Calculated properties

LDA run on anatase TiO2 with 4 Ta for Ti and 1 Ti vacancy in 16 formula units, lowest arrangement found, stress-free, space group C2, the ideal anatase cell's axes a ≤ b (remark: not checked against measurements; functionals disagree on whether it's polar; includes local shifts around the defects) finished: mean Ti polar displacement ⟨ua⟩ = 0.006 angstrom, average polar shift of Ti in the b direction = 0.006 angstrom, avg. Ti polar shift ∥ c = 0.000 angstrom